Computed values

| compound | symmetry | case | functional | remark | result |
|---|---|---|---|---|---|
| YIr2Si2 | I4/mmm | Sn_Si, 1 in 10 | PET-OMat-S (machine-learned potential) | - | ΔE_sub 2.0 eV |
| ordered Sn0.5Ge0.5O2 (001) surface | P21/c | 10.3 Å film | GGA-PBE | - | VBM depth below vacuum 7.2 eV |
| B2NP (11-20) surface | R3m | 7.2 Å film | LDA | - | surface energy σ 0.9 J/m2 |
| ordered In0.5Ga0.5S | P63mc | - | r2SCAN+D3(BJ) | - | computed bandgap 1.5 eV |
| ordered In0.5Ga0.5Se | P-6m2 | Cd_Ga, 1 in 8 | PBE+rVV10L | doubtful: the moment doesn't fit the electron count, so bands are partly filled on this k-mesh | total spin moment per cell 0.518 Bohr magnetons; max. atomic spin moment m_s 0.032 Bohr magnetons |
| Ge-IV (110) surface | - | 4.9 Å film, hydrogen-capped | GGA-PBE | - | CBM depth below vacuum 3.4 eV |
| ZnTe | F-43m | Cd substituting for Zn, 1 in 16 | GGA-PBE | - | unit-cell edge length a 6.209 Å; average bond length at the dopant site (4 nearest neighbors) 2.829 Å; volume change per atom 1.338 % |
| Bi2Sb2STeSe4 | Pm | - | PET-OMAD-S+D3(BJ) (machine-learned potential) | - | V/N 26 Å^3/atom |